Computed values

[r2SCAN+rVV10] a shorted capacitor of polar (Pca21) Hf0.5Zr0.5O2 (001) between Ti-ended TiN(111) electrodes, 8 cation planes thick, ordered alloy, rock-salt TiN strained to fit the film, single domain, polarization counted from cubic fluorite, with Al in place of all the outermost cations and 1/2 O removed for each outermost cation at its top interface, polarized away from the top interface, at the interface that the polarization points away from (remark: not checked against measurements; the film became distorted at an interface; the film reconstructed here): interfacial O–Ti contact density (O in the film, Ti in the electrode) = 15.1 per nm², min. contact length (film O to electrode Ti) = 2.04 Å, avg. contact length, film O to electrode Ti = 2.11 Å, interfacial Al–Ti contact density (Al in the film, Ti in the electrode) = 15.1 per nm², min. contact length (film Al to electrode Ti) = 2.77 Å, avg. contact length, film Al to electrode Ti = 3.13 Å
[r2SCAN+rVV10] metal–ferroelectric–metal stack (P4mm PbZr0.5Ti0.5O3 (001) film, TiC (001) electrodes, short-circuited), 17 cation planes thick, ending in (Zr,Ti)O2, ordered alloy, rock-salt TiC strained to fit the film, abrupt single-domain model, at the interface that the polarization points toward (remark: not checked against measurements; the electrode is strained by up to 7.7%): interfacial O–Ti contact density (O in the film, Ti in the electrode) = 12.6 per nm², min. contact length (film O to electrode Ti) = 2.56 Å, avg. contact length, film O to electrode Ti = 2.56 Å, areal density of Ti(film)–Ti(electrode) contacts = 12.6 per nm², smallest d(Ti–Ti) between film and electrode = 3.06 Å, ⟨d⟩ of Ti(film)–Ti(electrode) contacts = 3.06 Å